Calculated properties

formula & system & theory & remark & ¹⁷O C_Q [MHz] \\
\hline
low-density amorphous InGaZnO$_{4}$ (4.75 g/cm³) & O atom (bonded to 1 In, 1 Ga and 1 Zn; 3.66 Å from the defect) at interstitial H (charge -1; as a hydroxyl; nearest metals Ga at 2.4 Å, Zn at 2.6 Å, In at 2.8 Å, Zn at 3.3 Å and Zn at 3.4 Å) & HSE06 on r²SCAN geometries & such values missed their lab check; a learned potential made the glass; metals trap two of the electrons, and in HSE06 such forms are almost never as stable as charge +1; includes a lasting rearrangement of the glass & 4.94 \\